DFT results

Crystal; Symmetry; Case; Functional; Result
Cd3BeS2Se2; Cmm2; -; DFT-r2SCAN; mean electron mass 0.17 electron masses
Sc3TaO7; Cmmm; lattice fixed to that of Y3TaO7; DFT-PBE; "mean distance to the nearest neighbour 2.107 Å; mean distance from the Sc site to its first shell of neighbours 2.374 Å"